Simulation summary

Within DFT-r2SCAN, MnGeO4 [P2/c] is found to have a net magnetization of 0.00 Bohr magnetons per atom.

ZnBe2Te3 [Cmc21] was studied in r2SCAN+rVV10, where its net magnetization equals 0.00 Bohr magnetons per atom.

Within optB86b-vdW, AuGe2 [Pbca] is found to have a net magnetization of 0.00 Bohr magnetons per atom.

Within DFT-r2SCAN, VCuTlCs2Te4 [C2] (remark: the magnetic order is undecided) is found to have a net magnetization of 0.11 Bohr magnetons per atom.

CoFe3Si4 [P1] was studied in DFT-r2SCAN, where its net magnetization equals 0.39 Bohr magnetons per atom.

niobium digermanide (NbGe2) [Pnma] was studied in DFT-r2SCAN, where its net magnetization equals 0.00 Bohr magnetons per atom.

Ba2HfTa2O12B2 [R-3] was studied in r2SCANh, where its net magnetization equals 0.00 Bohr magnetons per atom.

Within DFT-r2SCAN, CsCl-type MnV is found to have a net magnetization of 0.10 Bohr magnetons per atom.

Bi2Sb2Te3 [R-3m] was studied in r2SCAN+rVV10, where its net magnetization equals 0.00 Bohr magnetons per atom.

RhAg2TlO4 [P-31m] was studied in DFT-HSE06, where its net magnetization equals 0.00 Bohr magnetons per atom.

ordered In0.5Ga1.5O3 [Cm] was studied in DFT-HSE06, where its net magnetization equals 0.00 Bohr magnetons per atom.

SiO2 [Ia-3] was studied in DFT-r2SCAN, where its net magnetization equals 0.00 Bohr magnetons per atom.

Within DFT-PBEsol, B8 magnesium telluride is found to have a net magnetization of 0.00 Bohr magnetons per atom.

VGaInO4 [Imma] was studied in DFT-r2SCAN, where its net magnetization equals 0.00 Bohr magnetons per atom.

Sr2Li2K5Te3 [P-3m1] was studied in r2SCAN+rVV10 (remark: the magnetic order is undecided), where its net magnetization equals 0.04 Bohr magnetons per atom.

Within DFT-HSE06, chalcopyrite magnesium germanium phosphide is found to have a net magnetization of 0.00 Bohr magnetons per atom.

Ru2YSb [Fm-3m] was studied in DFT-r2SCAN, where its net magnetization equals 0.00 Bohr magnetons per atom.

Sn19Zn4Ba4 [I-43m] was studied in r2SCAN+rVV10, where its net magnetization equals 0.00 Bohr magnetons per atom.

Within DFT-HSE06, Al2Mg2SrN4 [P4/m] is found to have a net magnetization of 0.00 Bohr magnetons per atom.

Within r2SCAN+rVV10, Ni2TaTeSe [Pnma] is found to have a net magnetization of 0.00 Bohr magnetons per atom.

Y3SrTe3I2 [P3m1] was studied in r2SCAN+rVV10, where its net magnetization equals 0.00 Bohr magnetons per atom.

Pb8CuCs7 [Pa-3] was studied in r2SCAN+rVV10, where its net magnetization equals 0.00 Bohr magnetons per atom.

Within r2SCAN+rVV10, Hf6Ga3InN6Cl6 [P-3] is found to have a net magnetization of 0.00 Bohr magnetons per atom.

MnBi2O4 [Imm2] was studied in r2SCAN+U, where its net magnetization equals 0.00 Bohr magnetons per atom.

BeAs [Cmcm] was studied in DFT-r2SCAN, where its net magnetization equals 0.00 Bohr magnetons per atom.

BiSc2O2 [I4/mmm] was studied in DFT-r2SCAN, where its net magnetization equals 0.00 Bohr magnetons per atom.

GaGe2SbTe6 [P312] was studied in r2SCAN+rVV10, where its net magnetization equals 0.00 Bohr magnetons per atom.

AlSc2N [P63/mmc] was studied in DFT-r2SCAN, where its net magnetization equals 0.00 Bohr magnetons per atom.

Within r2SCAN+rVV10, Rb3KLi2Y2O2F10 [C2/c] is found to have a net magnetization of 0.00 Bohr magnetons per atom.

TaLiRb2O4 [Pca21] was studied in r2SCANh, where its net magnetization equals 0.00 Bohr magnetons per atom.

PtCdTe2Cl2 [P-3m1] was studied in r2SCAN+rVV10, where its net magnetization equals 0.00 Bohr magnetons per atom.

Within r2SCAN+U, NiCs2GeO4 [Pca21] (remark: the magnetic order is undecided) is found to have a net magnetization of 0.00 Bohr magnetons per atom.